Crystal & Symmetry & Theory & Volume [Å³ per atom] \\
\hline
HgI$_5$La & No. 6 & r2SCAN+rVV10 & 43.6 \\